With r2SCAN+rVV10, we obtain for monoclinic C10H8Cl4O6Pb (C2/c, monoclinic) a heat of formation of -0.52 eV per atom.

Calculations on rhombohedral YScCS (R3m, rhombohedral) with HSE06 yield a calculated band gap of 0.38 eV.